Calculated properties

Sc_Co defect 0.2 Å beneath the Al/Co-terminated (110) surface of CoAl, relaxed Sc position: off-site; BEEF-vdW on rescaled rev-vdW-DF2 geometries (remark: the same calculation in rev-vdW-DF2 missed its lab check on pure metals); Sc-on-Co substitutional formation energy E_form with chemical potentials from the elemental solids (Co ferromagnetic): -0.10 eV; energy of the impurity at this site relative to the same kind of site 4.1 Å deep (negative means more stable here): -2.20 eV
Si (Fd-3m, #227), Pb_Si at the 60° perfect dislocation, Burgers vector 1/2⟨110⟩, line along ⟨110⟩, glide plane (111), core structure: glide set, with a 5/7 ring and its core atoms paired along the line, one defect per 15.4 Å of line; HSE06 on r²SCAN geometries (remark: the same calculation in r2SCAN missed its lab check); defect–dislocation binding energy for q = 0, positive for attraction: 1.00 eV
the aqueous equilibrium [SiO(OH)3]⁻ + C6H6O ⇌ [SiO(C6H5O)(OH)2]⁻ + H2O, ligand, in any protonation state: phenolate; PBE0-D3(BJ)/SMD//B3LYP-D4 with no outer waters (remark: not checked against measurements, and ωB97M-V/SMD's mean absolute error on binding constants is 9.3 log units); logarithmic equilibrium constant log K at 25 °C: -2.8
bare GaN(10-10), ordered monolayer of the carboxylic acid C9H18O2 (R-COOH → RCOO* + H*, R = octyl, H* on a surface anion), 2.43 molecules per nm², 2 per cell; rev-vdW-DF2 (remark: this kind of calculation missed its lab check; such tilts were far too large); average chain tilt angle with respect to the surface normal: 70.5 deg
SiO2/4H-SiC(11-20), Si atom (bonded to 2 O at 1.76 to 1.79 Å, 1 C at 1.81 Å and 1 Si at 2.31 Å; 2.6 Å from the defect's centre; 0.8 Å into the amorphous SiO2 from the interface) at Si on C's site (charge +2; 0.3 Å into the 4H-SiC from the interface) in a stack; r²SCAN ΔSCF on HSE06 geometries (remark: atoms' shifts narrowly missed their lab check; one small model of the interface; includes a wider rearrangement of the stack; atoms move off their sites; the frozen core made Si's shifts 12% too large in test molecules; includes this model's interface dipole; not converged with the cell's size); Si 2p core-level shift relative to the mean binding energy inside defect-free 4H-SiC: 2.15 eV
gas-phase conversion of VCl4 to V(CH3O)Cl3 via protonolysis by CH3OH with release of HCl; CCSD(T)//ωB97X-D3(BJ) (remark: the same calculation in ωB97M-V missed its lab check on activation energies; its basis overbinds saddles with such heavy atoms, so the barrier is probably too low); activation enthalpy ΔH‡ at 298 K for the doublet pathway from isolated reactants: 17.9 kJ mol⁻¹
a shorted capacitor of polar (Pca21) Hf0.5Zr0.5O2 (111) between Ru(0001) electrodes, 6 cation planes thick, ordered alloy, hcp Ru strained to fit the film, abrupt single-domain model, polarization counted from cubic fluorite, with Mo in place of all the outermost cations and 1 O added for each outermost cation at its top interface, polarized toward the top interface; RPBE on r²SCAN+rVV10 geometries (remark: not checked against measurements; rough, as the potential in the film isn't linear; the film became distorted at an interface); electric field across the film thickness (negative when opposing the polarisation): 2.1 MV/cm
amorphous In-Zn-O with In:Zn = 5:1, O atom (bonded to 3 In and 1 Zn; 3.16 Å from the defect) at interstitial H (charge +1; as a hydroxyl; nearest metals In at 2.5 Å, In at 2.6 Å, In at 2.7 Å, In at 2.8 Å and In at 3.2 Å); r²SCAN (remark: not checked against measurements; a learned potential made the glass; without the cell's charged background, about 0.2 eV higher per unit of positive charge; with the core hole its sign may differ); initial-state ΔBE(O 1s) vs. the O mean in the defect-free film: 0.29 eV; defect-induced initial-state shift in the O 1s binding energy of the same atom: 0.04 eV
Ir(100) with adsorbed CCCH2CH2CO; rev-vdW-DF2 (remark: this method missed its lab check); E_f [CH4(g)/H2O(g)/H2(g) reference]: 3.88 eV
Ir interstitial in a-LaAlO3, q = +3, midgap Fermi level, mean over the most stable site in each supercell; PBEsol on r²SCAN geometries (remark: not checked against measurements; a learned potential made the glass); solution energy with respect to elemental bulk Ir: 4.01 eV; E_sol vs. isolated Ir atom: -4.37 eV
β-Si3N4(0001) (NH2: 6.0 nm⁻², NH: 6.0 nm⁻²), etch step (*N)2(*NH)SiF + HCl(g) + NH3(g) → (*N)2SiClF···*NH2 + NH3(g) (HCl adding across the Si-N back bond (to *NH), with NH3 as the proton's relay), A_cell = 1.50 nm²; transition-state theory on HSE06-D3(BJ)//r²SCAN+rVV10 with a ωB97M-V cluster correction (remark: r2SCAN+rVV10 missed its lab check on barriers; a higher saddle may lie on the way; a proton is already shared or passed in the adsorbed state; the saddle covers only a later part of the step); log10 of the elementary-step rate constant in s⁻¹ from the adsorbed state at T = 25 °C: -36.0; log10 of the elementary-step rate constant in s⁻¹ from the adsorbed state at T = 250 °C: -15.1; log10 of the elementary-step rate constant in s⁻¹ from the adsorbed state at T = 600 °C: -4.0
VN (P-6m2, #187), molybdenum interstitial defect (Mo_i); PBEsol on r²SCAN geometries (remark: not checked against measurements; it pushes an atom of V off its site); Mo defect formation energy (reference: elemental bulk Mo): 10.64 eV
amorphous indium gallium zinc oxide with an atomic ratio of In:Ga:Zn = 3:2:1, In atom (bonded to 5 O at 2.08 to 2.20 Å), non-defective cell, melt-quench realization 3; r²SCAN (remark: such values missed their lab check, which had only other elements; a learned potential made the glass); ¹¹⁵In quadrupolar coupling constant C_Q: 223 MHz; quadrupolar asymmetry parameter η_Q: 0.26
AlN, substitutional carbon impurity at the aluminum site (C_Al), spin-polarized, total moment 0 μB at charge state +1 and 1 μB at charge state 0; r²SCAN + one-dimensional multiphonon theory with HSE06 coupling (remark: one vibration describes it poorly; the carrier changes its orbital on the way; from an extrapolated curve; near or past the s-wave limit, so it only shows fast capture; such values missed their lab check badly, and real capture can be far faster); σ_n(T = 300 K) for direct multiphonon capture of an electron at a defect of charge +1: 2e-13 cm²
OH-terminated α-cristobalite SiO2(101) with 4.9 single Si-OH groups per nm², band of the Ru-C stretch of CH bonded to two C and Ru (one mode per cell) at the reacting site before the step O-Ru(C5H5)* + HCOOH → O-Ru(O2CH)* + CpH (earlier: RuCp2 binds at O-H and loses Cp as CpH), 1.6 nm² per periodic cell; GGA-PBEsol; ⟨d⟩ of the stretching bonds: 2.075 Å
gaseous PtOBr2, name: dibromooxoplatinum; G0W0@ωB97X-D3(BJ)//ωB97X-D3(BJ) (remark: not checked against measurements; a ground state's spin is unsure); electron binding energy of occupied level 25, numbered downward from the highest with degenerate levels taken together: 29.5 eV; electron binding energy of occupied level 26, numbered downward from the highest with degenerate levels taken together: 31.7 eV
Sr- and W-codoped o-Hf0.5Zr0.5O2 (Pca2₁), Sr at 6.25% and W at 6.25% of the cation sublattice, no applied stress, one quasirandom Hf14Zr14Sr2W2O64 supercell, single-domain homogeneous reversal, Pbcm-mediated, O crossing from one side of the cation planes to the other; r²SCAN+rVV10 (remark: not checked against measurements); polarization reversal barrier: 126.9 meV per formula unit; end-point energy difference of the switching path (final minus initial) at fixed dopant arrangement: 2.0 meV per formula unit; ferroelectric polarization P_s along c, half of the total reversal 2P_s: 68.1 μC/cm2
ordered Hf0.5Zr0.5O2 (Pc, #7), carbon–scandium defect pair (C_O–Sc_Hf), polar o-phase, (001) planes stacked Hf/Zr/Hf/Zr, q = 0, spin state S = 1/2, O site with a first shell of 2 Hf + 1 Zr at d_avg = 2.11 Å, local symmetry ~C1; DD-PBE0 on HSE06 geometries (remark: this charge is never the stable one); total carbon spin population: 0.60 electrons; total hafnium spin population: 0.09 electrons; total oxygen spin population: 0.24 electrons; total scandium spin population: 0.01 electrons; total zirconium spin population: 0.07 electrons
amorphous Ga-Zn-O with Ga:Zn = 2:1, O atom (bonded to 1 Ga and 2 Zn; 2.23 Å from the defect) at interstitial H (charge -1; as a hydroxyl; nearest metals Ga at 2.4 Å, Zn at 2.5 Å, Zn at 3.1 Å, Ga at 3.1 Å and Zn at 3.2 Å); HSE06 on r²SCAN geometries (remark: such values missed their lab check; a learned potential made the glass; it may ionize in a larger cell; metals trap two of the electrons); oxygen-17 quadrupolar coupling C_Q: 4.36 MHz
Al(C2H5)2(Cp)* ⟶ Al(C2H5)(Cp)* + C2H5* on Al/Ir-terminated IrAl (110); RPBE//rev-vdW-DF2 (remark: an adsorbate's ring lies on the surface, and has nearly left its metal); reaction barrier measured from the adsorbed reactant: 0.43 eV
(001) slab of Hf0.5Zr0.5O2 in the polar orthorhombic Pca2_1 phase between the SrO faces of shorted SrVO3(001) electrodes, 8 cation planes thick, ordered alloy, cubic perovskite SrVO3 strained to fit the film, abrupt single-domain model, polarization counted from cubic fluorite; LDA on r²SCAN+rVV10 geometries (remark: not checked against measurements; the electrode is strained by up to 6.8%; sensitive to spin); electric field across the film thickness (negative when opposing the polarisation): 4.1 MV/cm
Ti diffusion along the Σ5 (001) twist grain boundary in fcc Al; r²SCAN (remark: this method missed its lab check); energy change on segregation from the lowest-energy site in bulk Al (negative if energetically favourable): -0.26 eV
one C atom + pristine 1L-WS2 (1H phase, no substrate); RPBE-D3(0) on r²SCAN+rVV10 geometries (remark: r2SCAN+rVV10 missed the one such barrier measured; the top is a crossing of two spin states, not a saddle; a lower state that displaces an atom of the sheet isn't counted; partly strain, at r2SCAN+rVV10's lattice constant); barrier to pass through the sheet from its deepest site: 1.50 eV
clean Co(0001) surface, Co atom (in C11H10Co2O5; bonded to 4 C, and to 4 Co of the surface) of the adsorbed product of the step CCTBA → CO* + C11H10Co2O5* (CCTBA dissociates at its Co-C bond), surface coverage 1.19 nm⁻²; RPBE ΔSCF on r²SCAN+rVV10 geometries (remark: its lab check passed, but had no case like this; its calibration, in a metal, may not carry over; the product may have lower forms; about the mean of a spin-split line; less sure for a transition metal in a compound); binding energy of the Co 2p3/2 photoemission line (zero at the Fermi level, calibrated using one measured line): 779.00 eV